DFT results

formula & space group & case & method & remark & result \\
\hline
NbCrN & P4/nmm & neutral B interstitial, 24-atom cell, from the pure elements & hybrid DFT (HSE06) & doubtful: it includes the strain energy of another functional's geometry & energy of formation 1.6 eV \\
YSc4In3N8 & C2/m & C substituting for N (next to 2 In, 2 Sc and 2 Y), 1 in 16 & MS0 & - & total magnetic moment per cell 1 μB; maximum site-projected spin moment 0.238 μB \\
CeCoC2(010) slab & Cc & 5.2 Å film & DFT (r2SCAN) & - & EA 3.0 eV \\
Zr3N2 & R3m & neutral N vacancy (site 2 of 2), 35-atom cell & DFT (PBEsol) & - & average DOS within approximately ±0.4 eV of the Fermi level 0.608 states/eV per atom \\